Computed values

Calculations on a neutral Al vacancy (site 2 of 2) in InAl2As3 (space group P3m1) (24-atom cell) with PBE+D3(BJ) (remark: doubtful: the moment doesn't fit the electron count, so bands are partly filled on this k-mesh) yield a total spin magnetic moment of the cell of 0.673 μ_B and a largest local magnetic moment (spin contribution) of 0.137 μ_B. With PBEsol, we obtain for Sn substituting for Sb (site 1 of 3) in a sheet of BiSb3Se6 (1 in 6) (remark: doubtful: the moment doesn't fit the electron count, so bands are partly filled on this k-mesh) a total spin magnetic moment of the cell of 0.775 μ_B and a largest local magnetic moment (spin contribution) of 0.109 μ_B. Calculations on a neutral S vacancy defect (VS) (site 1 of 3) in a sheet of ordered HfS1.5Se0.5 (supercell size: 36 atoms) with r2SCAN (remark: doubtful: the moment doesn't fit the electron count, so bands are partly filled on this k-mesh) yield a total spin magnetic moment of the cell of 0.991 μ_B and a largest local magnetic moment (spin contribution) of 0.048 μ_B. With rSCAN, we obtain for P replacing C (PC) in zinc-blende GeC (space group F-43m, no. 216) (P doping level: 25%) (remark: doubtful) a total spin magnetic moment of the cell of 0.453 μ_B and a largest local magnetic moment (spin contribution) of 0.027 μ_B.